First-principles data

Calculations on GeSn3S6Te2 (P3m1) with r2SCAN+D3(BJ) yield a D_calc of 4.997 g cm⁻³, an avg. NN distance rNN of 2.609 Å, a lattice constant a of 3.693 Å, a lattice parameter c of 24.65 Å and an average Ge-site bond length (3 nearest neighbors) of 2.496 Å.

With GGA-PBEsol, we obtain for Zr3Fe8Zn (R3m) (spins alternating (11-20) planes) a D_calc of 8.424 g cm⁻³ and an avg. NN distance rNN of 2.496 Å.

With r²SCAN, we obtain for IrSe2 (P42/mnm) a D_calc of 9.342 g cm⁻³, an avg. NN distance rNN of 2.460 Å, a lattice constant a of 5.653 Å, a lattice parameter c of 3.895 Å and an average Se-site bond length (3 nearest neighbors) of 2.474 Å.

With r²SCAN, we obtain for Ta2TiVO8 (Cmmm) a D_calc of 7.280 g cm⁻³, an avg. NN distance rNN of 1.985 Å, a lattice constant a of 6.573 Å, a unit-cell edge length b of 6.698 Å, a lattice parameter c of 6.099 Å and an average Ta-site bond length (6 nearest neighbors) of 1.993 Å.

With r²SCAN, we obtain for tetragonal Li4MnPd5 (P4/mmm) (remark: not the ground state) a D_calc of 7.612 g cm⁻³, an avg. NN distance rNN of 2.579 Å, a lattice constant a of 2.992 Å, a lattice parameter c of 14.98 Å and a first-shell ⟨d⟩ at the Li site of 2.732 Å.

With GGA-PBEsol, we obtain for cubic Ir2MnSn (Fm-3m) (remark: doubtful) a D_calc of 15.17 g cm⁻³.

In the lab, AgAuS (petrovskaite) shows a density of 9.44 g/cm³ (X-ray density). Calculations on triclinic AgAuS (P1) (P1 ordered phase, 62% dissimilar pairs) with r2SCAN+D3(BJ) yield a D_calc of 8.267 g cm⁻³, an avg. NN distance rNN of 2.326 Å, a lattice constant a of 5.122 Å, a unit-cell edge length b of 5.694 Å and a lattice parameter c of 10.08 Å.

With GGA-PBEsol, we obtain for NbZn2Co (P4/mmm) a D_calc of 8.614 g cm⁻³, an avg. NN distance rNN of 2.550 Å, a lattice constant a of 3.607 Å, a lattice parameter c of 4.188 Å and an average Zn-site bond length (12 nearest neighbors) of 2.692 Å.

With r2SCAN+rVV10, we obtain for Ta2In2O2BrCl7 (P1) a D_calc of 4.709 g cm⁻³, an avg. NN distance rNN of 2.360 Å, a lattice constant a of 6.457 Å, a unit-cell edge length b of 7.740 Å, a lattice parameter c of 8.229 Å and a first-shell ⟨d⟩ at the In site of 3.299 Å.

Calculations on tetragonal BaPRu2Si (I4mm) with GGA-PBEsol yield a D_calc of 6.864 g cm⁻³, an avg. NN distance rNN of 2.532 Å, a lattice constant a of 4.137 Å, a lattice parameter c of 11.27 Å and an average Ba-site bond length (22 nearest neighbors) of 3.616 Å.

With HSE, we obtain for KNCO (R3m) a D_calc of 1.650 g cm⁻³, an avg. NN distance rNN of 1.598 Å, a lattice constant a of 4.206 Å, a lattice parameter c of 15.98 Å and an average K-site bond length (6 nearest neighbors) of 2.837 Å.

With GGA-PBEsol, we obtain for orthorhombic CErGaRu2 (Cmcm) a D_calc of 9.792 g cm⁻³, an avg. NN distance rNN of 2.143 Å, a lattice constant a of 3.886 Å, a unit-cell edge length b of 10.90 Å, a lattice parameter c of 7.227 Å and an average Er-site bond length (4 nearest neighbors) of 2.700 Å.